Simulation summary

formula  space group  system  method  remark  maximum spin magnetic moment on a single atom [μB]
V2CdBr6  C2/m  sheet, 1 layer  DFT (LDA)  not the ground state  2.841
monoclinic calcium pyrotantalate  C2/m, No. 12  molybdenum at the tantalum position, 1/6 substitution  DFT-HSE06  doubtful: two programs disagree under PBEsol  0.518
BaYb2NiO5  -  (100)-oriented film, film thickness ~7 Å  MGGAC  4f moments left out  1.683
copper(II) molybdate-III  P-1, No. 2  -  DFT (LDA)  not the ground state  0.589
Cr2AgS4  C2/m  (001) surface, 10.5 Å film  DFT-HSE06  -  2.780
tetragonal manganese(II) selenide  P4/nmm, No. 129  -  HSEsol  -  4.280
orthorhombic MgV4O10  Amm2, No. 38  -  HISS  -  0.770
monoclinic Ba2NiB2O6  C2/m, No. 12  -  AM05  -  1.591
tetragonal Rh9Co2Zn  P4/mmm, No. 123  -  HISS  -  2.550
trigonal MnNiSe2O8  P-3m1, No. 164  neutral antisite manganese on the selenium sublattice, 36 atoms per supercell  r2SCAN0  not the ground state; doubtful  4.652
TaOI2  -  neutral tantalum vacancy in a sheet, 32 atoms per supercell  DFT-r2SCAN  -  0.113
tetragonal MnAg3Se4  I-42m, No. 121  -  DFT-HSE06  -  3.879
Sr3CoPtO6  R-3c  -  r2SCAN+rVV10  -  2.604
rhombohedral BaNiSe2O8  R-3, No. 148  -  GAM  -  1.587
cubic CoPt7  Fm-3m, No. 225  iridium at the cobalt position, 1/4 substitution  DFT-r2SCAN  -  2.352
M-gadolinium niobate  -  ruthenium at the niobium position, 1/4 substitution  DFT-r2SCAN  -  6.935
monoclinic lanthanum cobalt manganite(010) slab  -  10.8 Å thick film  DFT-HSE06  -  2.815
tetragonal CaCoMnGe2  I-4m2, No. 119  neutral cobalt vacancy, 25 atoms per supercell  r2SCAN+rVV10  -  3.427
cubic K2FeO6I  Fm-3m, No. 225  -  DFT-PBEsol  not the ground state; doubtful: the moment doesn't fit the electron count, so bands are partly filled on this k-mesh  3.777
LiFeCl4  I-4  -  DFT-PBEsol  -  3.672
cubic Cs2NpBr6  Fm-3m, No. 225  -  BEEF-vdW  not the ground state  3.216
FeTa2O6  C2/m  (010) surface, 3.8 Å film  DFT-HSE06  -  3.484
NiSiO3  C2/c  (001) surface, 7.3 Å film  DFT-HSE06  -  1.756
alpha-silver gallium oxide  -  vanadium at the silver position, 1/7 substitution  DFT-r2SCAN  doubtful: differences from other cells or methods may come from unequal k-meshes, smearings or other settings  1.601